{"compound": "Si", "system": "hydrogen at an interstitial site adjacent to platinum at a substitutional site (H_i–Pt_Si), total magnetization (μB): 1 for q = 0, 0 for q = -1", "method": "DD-r2SCAN", "remark": "the spin is unsure; such values missed their lab check", "relaxation energy in charge state 0, from the equilibrium geometry of charge state -1 [eV]": 0.14, "Huang–Rhys factor S for relaxation in charge state 0 from the geometry of charge state -1": 9.2, "ħΩ (charge 0, 0/-1 configuration coordinate) [meV]": 15, "relaxation energy in charge state -1, from the equilibrium geometry of charge state 0 [eV]": 0.13, "Huang–Rhys factor S for relaxation in charge state -1 from the geometry of charge state 0": 7.4, "ħΩ (charge -1, 0/-1 configuration coordinate) [meV]": 18}
{"compound": "m-HfO2", "system": "oxygen vacancy adjacent to a substitutional zirconium impurity at the hafnium site (V_O–Zr_Hf), on O bonded to 4 Hf at 2.20 Å on average, magnetization 1 μB per cell at charge +1 and 0 μB per cell at charge 0, not the lowest-energy form at charge +1", "method": "DD-r2SCAN", "remark": "such values missed their lab check", "relaxation energy in charge state +1, from the equilibrium geometry of charge state 0 [eV]": 0.99, "Huang–Rhys factor S for relaxation in charge state +1 from the geometry of charge state 0": 29, "ħΩ (charge +1, +1/0 configuration coordinate) [meV]": 28, "relaxation energy in charge state 0, from the equilibrium geometry of charge state +1 [eV]": 0.99, "Huang–Rhys factor S for relaxation in charge state 0 from the geometry of charge state +1": 28, "ħΩ (charge 0, +1/0 configuration coordinate) [meV]": 28}
{"compound": "4H-SiC", "space_group": "P6_3mc, #186", "system": "hydrogen at an interstitial site (H_i), total magnetization (μB): 1 for q = 0, 0 for q = -1, metastable minimum for q = -1", "method": "r2SCAN", "remark": "one charge is never the lowest (negative U); such values missed their lab check", "relaxation energy in charge state 0, from the equilibrium geometry of charge state -1 [eV]": 0.55, "Huang–Rhys factor S for relaxation in charge state 0 from the geometry of charge state -1": 8.5, "ħΩ (charge 0, 0/-1 configuration coordinate) [meV]": 60, "relaxation energy in charge state -1, from the equilibrium geometry of charge state 0 [eV]": 0.61, "Huang–Rhys factor S for relaxation in charge state -1 from the geometry of charge state 0": 8.7, "ħΩ (charge -1, 0/-1 configuration coordinate) [meV]": 66}
{"compound": "GaN", "system": "substitutional strontium impurity at the gallium site (Sr_Ga), total magnetization (μB): 1 for q = 0, 0 for q = -1", "method": "HISS", "remark": "such values missed their lab check", "relaxation energy in charge state 0, from the equilibrium geometry of charge state -1 [eV]": 0.72, "Huang–Rhys factor S for relaxation in charge state 0 from the geometry of charge state -1": 21, "ħΩ (charge 0, 0/-1 configuration coordinate) [meV]": 29, "relaxation energy in charge state -1, from the equilibrium geometry of charge state 0 [eV]": 0.76, "Huang–Rhys factor S for relaxation in charge state -1 from the geometry of charge state 0": 21, "ħΩ (charge -1, 0/-1 configuration coordinate) [meV]": 31}